{"formula": "GeSi7", "sg": "R3m, No. 160", "case": "+3% strain applied along the [0001] axis", "xc": "DFT-PBE", "CBM effective mass [m_e]": 0.28}
{"formula": "Al8BaZr", "sg": "C2/m, No. 12", "case": "+2.4% strain applied along the [010] axis", "xc": "DFT (r2SCAN)", "d_max from Al to its first coordination shell [Å]": 3.294, "mean ε_trans [%]": -0.729}